InGaZnO4 (amorphous, quench rate = 270 K/ps), O atom (neighbours In at 2.03 Å (which has 5 O), In at 2.07 Å (5 O), In at 2.10 Å (6 O); 2.58 Å from the defect) at an O vacancy holding one H (charge +1; as H on metal; the missing O was bonded to 1 In and 3 Zn; nearest metals Zn at 1.9 Å, Zn at 2.3 Å, In at 2.6 Å, Zn at 2.9 Å and Ga at 3.2 Å)
functional: r²SCAN
remark: not checked against measurements; a learned potential made the glass; includes a lasting rearrangement of the glass; without the cell's charged background, about 0.2 eV higher per unit of positive charge; with the core hole its sign may differ
initial-state O 1s binding-energy shift (relative to its element's mean in the defect-free film): -0.53 eV
initial-state O 1s binding-energy shift (relative to the same atom without the defect): -1.16 eV